We ran r2SCAN, from the optical spectrum on N3 O1 Sc4 (space group Pm-3m) and found that its ħω_p (Drude) is 4.54 eV.
We ran r2SCAN, from the optical spectrum on Co2 I2 N5 Te1 Ti10 (space group P-4m2) (wavelength: 555, thickness: 200) and found that its ħω_p (Drude) is 2.61 eV.
We ran r2SCAN, from the optical spectrum on In1 La4 O3 (space group P6_3/mmc) and found that its ħω_p (Drude) is 2.91 eV.
We ran r2SCAN+rVV10, from the optical spectrum on Al2 Zn1 (space group P4/nmm) and found that its ħω_p (Drude) is 11.14 eV.